{"formula": "amorphous 2:1:2 indium-gallium-zinc oxide", "case": "metal atom (of those within 4 Å) whose 1s level changes most at interstitial H (charge +1)", "xc": "LAK ΔSCF on r²SCAN geometries", "remark": "not checked against measurements; a learned potential made the glass; without the cell's charged background, about 0.2 eV higher per unit of positive charge; some sites aren't minima in HSE06; some sites include a lasting rearrangement of the glass", "mean shift in Zn 2p core-electron binding energy (ΔCEBE) across 14 sites where the atom is zinc, measured from that element's average in the defect-free film [eV]": 0.04, "Zn 2p BE shift vs. the defect-free film's Zn mean (lowest of 14 Zn sites) [eV]": -0.74, "Zn 2p chemical shift with respect to the average Zn 2p binding energy in the defect-free film, highest of 14 sites where that atom is zinc [eV]": 0.66}
{"formula": "a-In-Zn-O (cation ratio In:Zn = 1:3)", "case": "Zn atom (neighbours O at 1.81, 1.90 and 1.92 Å; nearest metal Zn at 2.76 Å; 2.36 Å from the defect) at an O vacancy (charge +2; the missing O was bonded to 1 In and 3 Zn; nearest metals Zn at 2.4 Å, In at 2.4 Å, Zn at 2.5 Å, Zn at 2.7 Å and Zn at 2.9 Å)", "xc": "r²SCAN ΔSCF", "remark": "not checked against measurements; a learned potential made the glass; without the cell's charged background, about 0.2 eV higher per unit of positive charge", "Zn 2p chemical shift in binding energy, referenced to the average of all Zn sites in the defect-free film [eV]": 0.94}
{"formula": "wurtzite AlN", "sg": "P63mc", "case": "Zn on Al's site next to Zr on Al's site, charge 0, atom: Zn with 4 N at 2.00 to 2.06 Å, part of the defect", "xc": "HSE06 ΔSCF on r²SCAN geometries", "remark": "such values missed their lab check, which had only other elements", "Zn 2p binding energy minus that of zinc substituting for aluminum in charge state -1 [eV]": 0.63}
{"formula": "amorphous 1:3:6 indium-gallium-zinc oxide", "case": "metal atom (of those within 4 Å) whose 1s level changes most at interstitial H (charge +1)", "xc": "HSE06 ΔSCF on r²SCAN geometries", "remark": "not checked against measurements; a learned potential made the glass; without the cell's charged background, about 0.2 eV higher per unit of positive charge; some sites aren't minima in HSE06; some sites include a lasting rearrangement of the glass", "mean shift in Zn 2p core-electron binding energy (ΔCEBE) across 22 sites where the atom is zinc, measured from that element's average in the defect-free film [eV]": 0.33, "Zn 2p BE shift vs. the defect-free film's Zn mean (lowest of 22 Zn sites) [eV]": -0.35, "Zn 2p chemical shift with respect to the average Zn 2p binding energy in the defect-free film, highest of 22 sites where that atom is zinc [eV]": 1.22, "Zn 2p XPS binding-energy shift from the element's average in the defect-free film (mean over the 4 sites 3-fold coordinated by O) [eV]": 0.72, "Zn 2p XPS binding-energy shift from the element's average in the defect-free film (mean over the 15 sites 4-fold coordinated by O) [eV]": 0.29, "Zn 2p XPS binding-energy shift from the element's average in the defect-free film (mean over the 3 sites 5-fold coordinated by O) [eV]": -0.03}
{"formula": "amorphous 3:2:1 indium-gallium-zinc oxide", "case": "Zn atom (neighbours O at 1.87, 1.91 and 2.03 Å; nearest metal Zn at 3.13 Å; 2.4 Å from the defect) at interstitial H (charge +1; as a hydroxyl; nearest metals Zn at 2.4 Å, In at 2.6 Å, Zn at 2.8 Å, Ga at 3.2 Å and Ga at 3.4 Å)", "xc": "LAK ΔSCF on r²SCAN geometries", "remark": "not checked against measurements; a learned potential made the glass; without the cell's charged background, about 0.2 eV higher per unit of positive charge", "Zn 2p chemical shift in binding energy, referenced to the average of all Zn sites in the defect-free film [eV]": 0.66}
{"formula": "a-In-Zn-O (cation ratio In:Zn = 1:2)", "case": "Zn atom (neighbours O at 1.95, 1.95 and 2.01 Å; H at 1.60 Å; nearest metal Zn at 2.67 Å; 1.6 Å from the defect) at an O vacancy holding one H (charge -1; as H on metal; the missing O was bonded to 4 Zn; nearest metals Zn at 1.7 Å, Zn at 1.7 Å, Zn at 1.9 Å, Zn at 2.3 Å and Zn at 3.2 Å)", "xc": "HSE06 ΔSCF on r²SCAN geometries", "remark": "not checked against measurements; a learned potential made the glass; it may ionize in a larger cell; metals trap two of the electrons, and in HSE06 such forms are almost never as stable as charge +1; without the cell's charged background, about 0.2 eV higher per unit of positive charge", "Zn 2p chemical shift in binding energy, referenced to the average of all Zn sites in the defect-free film [eV]": 0.30}
{"formula": "amorphous Ga-Zn oxide (Ga:Zn = 1:2)", "case": "Zn atom (neighbours O at 1.89, 1.98 and 1.99 Å; nearest metal Zn at 2.72 Å; 2.09 Å from the defect) at an O vacancy (charge +2; the missing O was bonded to 1 Ga and 3 Zn; nearest metals Zn at 2.1 Å, Ga at 2.3 Å, Zn at 2.5 Å, Zn at 2.7 Å and Zn at 2.9 Å)", "xc": "LAK ΔSCF on r²SCAN geometries", "remark": "not checked against measurements; a learned potential made the glass; includes a lasting rearrangement of the glass; without the cell's charged background, about 0.2 eV higher per unit of positive charge", "Zn 2p chemical shift in binding energy, referenced to the average of all Zn sites in the defect-free film [eV]": 1.04}
{"formula": "amorphous InGaZnO4", "case": "metal atom (of those within 4 Å) whose 1s level changes most at interstitial H (charge +1)", "xc": "HSE06 ΔSCF on r²SCAN geometries", "remark": "not checked against measurements; a learned potential made the glass; without the cell's charged background, about 0.2 eV higher per unit of positive charge; some sites aren't minima in HSE06; some sites include a lasting rearrangement of the glass", "mean shift in Zn 2p core-electron binding energy (ΔCEBE) across 27 sites where the atom is zinc, measured from that element's average in the defect-free film [eV]": 0.15, "Zn 2p BE shift vs. the defect-free film's Zn mean (lowest of 27 Zn sites) [eV]": -0.46, "Zn 2p chemical shift with respect to the average Zn 2p binding energy in the defect-free film, highest of 27 sites where that atom is zinc [eV]": 0.71, "Zn 2p XPS binding-energy shift from the element's average in the defect-free film (mean over the 9 sites 5-fold coordinated by O) [eV]": 0.07}